Simulation summary

When tetragonal Ra2H2Te [I4/mmm, #139] is calculated with r²SCAN+rVV10 shifted to the HSE06 gap, the calculated onset energy in excess of the band gap E_g is 0.14 eV, the direct absorption onset at α = 10 μm⁻¹ is 3.46 eV, the direct absorption coefficient at 589 nm is 0.00 per μm and the maximum theoretical PV efficiency for a 0.5-micrometer-thick absorber (direct absorption only) is 7.5 %.
We ran r²SCAN+rVV10 shifted to the HSE06 gap on tetragonal Ba6Hf5S16 [I4/mmm, #139] and found that its calculated onset energy in excess of the band gap E_g is 0.63 eV, its direct absorption onset at α = 10 μm⁻¹ is 2.51 eV, its direct absorption coefficient at 589 nm is 1.3 per μm and its maximum theoretical PV efficiency for a 0.5-micrometer-thick absorber (direct absorption only) is 14.5 %.
When tetragonal Cs2CaMgP2 [P-4m2, #115] is calculated with r²SCAN+rVV10 shifted to the HSE06 gap, the calculated onset energy in excess of the band gap E_g is 0.36 eV, the direct absorption onset at α = 10 μm⁻¹ is 3.15 eV, the direct absorption coefficient at 589 nm is 0.00 per μm and the maximum theoretical PV efficiency for a 0.5-micrometer-thick absorber (direct absorption only) is 10.9 %.
When NaYTeS [R3m] is calculated with r²SCAN+rVV10 shifted to the HSE06 gap, the calculated onset energy in excess of the band gap E_g is 1.05 eV, the direct absorption onset at α = 10 μm⁻¹ is 2.99 eV, the direct absorption coefficient at 589 nm is 0.00 per μm and the maximum theoretical PV efficiency for a 0.5-micrometer-thick absorber (direct absorption only) is 3.2 %.
When monoclinic Ag2CO3 [C2/c, #15] is calculated with r²SCAN shifted to the HSE06 gap, the calculated onset energy in excess of the band gap E_g is 1.00 eV, the direct absorption onset at α = 10 μm⁻¹ is 4.67 eV, the direct absorption coefficient at 589 nm is 0.00 per μm and the maximum theoretical PV efficiency for a 0.5-micrometer-thick absorber (direct absorption only) is 4.9 %.
When Rb2CaPaTe4 [P2/m] is calculated with r²SCAN+rVV10 shifted to the HSE06 gap, the calculated onset energy in excess of the band gap E_g is 1.15 eV, the direct absorption onset at α = 10 μm⁻¹ is 3.74 eV, the direct absorption coefficient at 589 nm is 0.21 per μm and the maximum theoretical PV efficiency for a 0.5-micrometer-thick absorber (direct absorption only) is 8.7 %.
We ran r²SCAN+rVV10 shifted to the HSE06 gap on Sr2LaInSe4 [P2/m] and found that its calculated onset energy in excess of the band gap E_g is 1.55 eV, its direct absorption onset at α = 10 μm⁻¹ is 2.95 eV, its direct absorption coefficient at 589 nm is 2.6 per μm and its maximum theoretical PV efficiency for a 0.5-micrometer-thick absorber (direct absorption only) is 3.3 %.
We ran r²SCAN+rVV10 shifted to the HSE06 gap on trigonal Y2Sc4Te9 [P-3c1, #165] and found that its calculated onset energy in excess of the band gap E_g is 0.17 eV, its direct absorption onset at α = 10 μm⁻¹ is 2.00 eV, its direct absorption coefficient at 589 nm is 19 per μm and its maximum theoretical PV efficiency for a 0.5-micrometer-thick absorber (direct absorption only) is 28.0 %.
When trigonal BaCaAg2P2 [P-3m1, #164] is calculated with r²SCAN shifted to the HSE06 gap, the calculated onset energy in excess of the band gap E_g is 0.51 eV, the direct absorption onset at α = 10 μm⁻¹ is 1.87 eV, the direct absorption coefficient at 589 nm is 16 per μm and the maximum theoretical PV efficiency for a 0.5-micrometer-thick absorber (direct absorption only) is 11.6 %.
When LuCuSeS [P3m1] is calculated with r²SCAN shifted to the HSE06 gap, the calculated onset energy in excess of the band gap E_g is 0.53 eV, the direct absorption onset at α = 10 μm⁻¹ is 3.13 eV, the direct absorption coefficient at 589 nm is 0.00 per μm and the maximum theoretical PV efficiency for a 0.5-micrometer-thick absorber (direct absorption only) is 5.6 %.
When monoclinic K4U3TiN8 [C2, #5] is calculated with r²SCAN shifted to the HSE06 gap, the calculated onset energy in excess of the band gap E_g is 0.04 eV, the direct absorption onset at α = 10 μm⁻¹ is 2.59 eV, the direct absorption coefficient at 589 nm is 0.00 per μm and the maximum theoretical PV efficiency for a 0.5-micrometer-thick absorber (direct absorption only) is 9.3 %.
When monoclinic Tl3BiPu2S6 [C2/m, #12] is calculated with r²SCAN+rVV10 shifted to the HSE06 gap, the calculated onset energy in excess of the band gap E_g is 0.08 eV, the direct absorption onset at α = 10 μm⁻¹ is 3.15 eV, the direct absorption coefficient at 589 nm is 3.0 per μm and the maximum theoretical PV efficiency for a 0.5-micrometer-thick absorber (direct absorption only) is 23.3 %.